## orthorhombic BiZr2Sc [Cmcm, orthorhombic]
PET-OMat-S (machine-learned potential) results
formation energy: -0.37 eV per atom

## orthorhombic ordered Zr0.5Ti0.5PtSi [Pmc21, orthorhombic]
MACE-MPA-0 (machine-learned potential) results
formation energy: -1.09 eV per atom